Computed values

- BaZn2O3 (Immm), N-on-O substitution (N_O), 4j site at (0.5, 0, 0.21): r²SCAN with HSE06 band edges (remark: further charges may be stable) emission width at 300 K (electron capture at charge 0) 0.53 eV
- Gd2WO6 (P212121), neutral vacant O site (Va_O), 4a position, fractional coordinates 0.19, 0.64, 0.82, oxygen-rich environment: r²SCAN unrelaxed formation energy 6.22 eV, change of net moment 0.0 μB